Calculated properties

At the PBEsol level, tetragonal manganese cobalt gallium carbide Mn2Co4Ga2C (101) (I4/mmm) (film thickness 4.2 Å) shows a mean nearest-neighbour (NN) spacing of 2.023 Å, an extent of the slab's atomic coordinates along the surface normal of 2.696 Å and a shortest interatomic distance d_min of 1.873 Å.
At the r2SCAN level, monoclinic hafnium telluride Hf2Te (100) (C2/m) (film thickness 7.5 Å) shows a mean nearest-neighbour (NN) spacing of 2.921 Å, an extent of the slab's atomic coordinates along the surface normal of 5.156 Å and a shortest interatomic distance d_min of 2.883 Å.
At the HSE06 level, trigonal uranium bismuth oxide UBi2O6 (10-11) (P-3m1) (film thickness 9.5 Å) shows a mean nearest-neighbour (NN) spacing of 2.064 Å, an extent of the slab's atomic coordinates along the surface normal of 7.950 Å and a shortest interatomic distance d_min of 1.812 Å.
According to r2SCAN, a (010)-oriented surface of orthorhombic LaCo2Zn5 intermetallic (Immm) (film thickness 3.6 Å) has a mean nearest-neighbour (NN) spacing of 2.476 Å, an extent of the slab's atomic coordinates along the surface normal of 2.534 Å and a shortest interatomic distance d_min of 2.370 Å.
At the PBEsol level, a slab model of the (001) surface of ScZr2Fe intermetallic (~8 Å thick, indexed on the ordered crystal's axes, outermost Fe replaced by Mn) shows a mean nearest-neighbour (NN) spacing of 2.450 Å, a thickness between the outermost atoms of 7.236 Å and a dNN between a substituted site and the rest of the film of 2.367 Å.
At the PBEsol level, the (10-11) surface of Co3Ni2 (R-3m) (8.5 Å film) shows a mean nearest-neighbour (NN) spacing of 2.387 Å, an extent of the slab's atomic coordinates along the surface normal of 7.807 Å and a shortest interatomic distance d_min of 2.352 Å.
At the r2SCAN level, tetragonal strontium nickel germanide SrNiGe3 (100) (I4mm) (film thickness 4.3 Å) shows a mean nearest-neighbour (NN) spacing of 2.541 Å, an extent of the slab's atomic coordinates along the surface normal of 2.763 Å and a shortest interatomic distance d_min of 2.335 Å.
According to r2SCAN, a (001)-oriented surface of monoclinic Y2Pt6Al intermetallic (C2/m) (film thickness 6.0 Å) has a mean nearest-neighbour (NN) spacing of 2.551 Å, an extent of the slab's atomic coordinates along the surface normal of 3.601 Å and a shortest interatomic distance d_min of 2.432 Å.
According to r2SCAN, MnP-type RhSb (001) (film thickness 15.8 Å) has a mean nearest-neighbour (NN) spacing of 2.596 Å, an extent of the slab's atomic coordinates along the surface normal of 15.00 Å and a shortest interatomic distance d_min of 2.554 Å.
According to r2SCAN, monoclinic titanium copper oxide TiCu3O4 (010) (Cm) (film thickness 5.9 Å) has a mean nearest-neighbour (NN) spacing of 1.817 Å, an extent of the slab's atomic coordinates along the surface normal of 5.102 Å and a shortest interatomic distance d_min of 1.749 Å.
At the r2SCAN level, a (110)-oriented surface of monoclinic Pt2Ni3Al5 intermetallic (P2/m) (film thickness 10.9 Å) shows a mean nearest-neighbour (NN) spacing of 2.443 Å, an extent of the slab's atomic coordinates along the surface normal of 10.01 Å and a shortest interatomic distance d_min of 2.305 Å.
At the r2SCAN level, the (001) surface of Sc2IrO6 (P42/mnm) (9.3 Å film) shows a mean nearest-neighbour (NN) spacing of 1.939 Å, an extent of the slab's atomic coordinates along the surface normal of 7.514 Å and a shortest interatomic distance d_min of 1.882 Å.
At the r2SCAN level, the (010) surface of Zr3Ni2Si4 (C2/m) (7.8 Å film) shows a mean nearest-neighbour (NN) spacing of 2.413 Å, an extent of the slab's atomic coordinates along the surface normal of 6.160 Å and a shortest interatomic distance d_min of 2.182 Å.
According to PBEsol, a slab model of the (001) surface of iridium nickel oxide IrNiO4 (~10 Å thick, indexed on the ordered crystal's axes, outermost O replaced by N) has a mean nearest-neighbour (NN) spacing of 1.843 Å, a thickness between the outermost atoms of 9.135 Å and a dNN between a substituted site and the rest of the film of 1.753 Å.
At the r2SCAN level, orthorhombic Ge3C2 (110) (Imm2) (film thickness 4.9 Å) shows a mean nearest-neighbour (NN) spacing of 2.001 Å, an extent of the slab's atomic coordinates along the surface normal of 4.973 Å and a shortest interatomic distance d_min of 1.911 Å.
At the r2SCAN level, a (110)-oriented surface of tetragonal ZrTa2Nb3 intermetallic (P4/mmm) (film thickness 7.0 Å) shows a mean nearest-neighbour (NN) spacing of 2.784 Å, an extent of the slab's atomic coordinates along the surface normal of 4.719 Å and a shortest interatomic distance d_min of 2.720 Å.
According to r2SCAN, a (100)-oriented surface of orthorhombic NbWMo4 intermetallic (Cmm2) (film thickness 9.5 Å) has a mean nearest-neighbour (NN) spacing of 2.581 Å, an extent of the slab's atomic coordinates along the surface normal of 7.899 Å and a shortest interatomic distance d_min of 2.420 Å.
At the rVV10 level, an ultrathin sheet of monoclinic AgP2VS6 (P2/c) (1L nanosheet) (remark: not the ground state) shows a mean nearest-neighbour (NN) spacing of 2.153 Å, a thickness between the outermost atoms of 3.811 Å, a cell length a of 5.927 Å and a lattice parameter b of 10.81 Å.
According to PBEsol, a slab model of the (001) surface of NbRh intermetallic (roughly 11 Å in thickness, outermost Nb sites occupied by V) has a mean nearest-neighbour (NN) spacing of 2.600 Å, a thickness between the outermost atoms of 8.779 Å and a dNN between a substituted site and the rest of the film of 2.507 Å.
According to r2SCAN, the (110) surface of Y2ZnAl (Fm-3m) (10.0 Å film) has a mean nearest-neighbour (NN) spacing of 3.066 Å, an extent of the slab's atomic coordinates along the surface normal of 7.734 Å and a shortest interatomic distance d_min of 3.035 Å.
According to PBEsol, a slab model of the (010) surface of TiRh2 intermetallic (roughly 12 Å in thickness, outermost Ti sites occupied by Mn) has a mean nearest-neighbour (NN) spacing of 2.620 Å, a thickness between the outermost atoms of 9.642 Å and a dNN between a substituted site and the rest of the film of 2.624 Å.
According to r2SCAN, cubic strontium mercury germanide Sr2HgGe (110) (Fm-3m) (film thickness 13.6 Å) has a mean nearest-neighbour (NN) spacing of 3.315 Å, an extent of the slab's atomic coordinates along the surface normal of 11.09 Å and a shortest interatomic distance d_min of 3.259 Å.
At the HSE06 level, a (010)-oriented surface of durangite (NaAlAsO4F) (film thickness 8.5 Å) shows a mean nearest-neighbour (NN) spacing of 1.773 Å, an extent of the slab's atomic coordinates along the surface normal of 7.370 Å and a shortest interatomic distance d_min of 1.497 Å.
According to HSE06, monoclinic Ga3Al2PAs4 (010) (Cm) (film thickness 8.0 Å) has a mean nearest-neighbour (NN) spacing of 2.399 Å, an extent of the slab's atomic coordinates along the surface normal of 6.529 Å and a shortest interatomic distance d_min of 2.325 Å.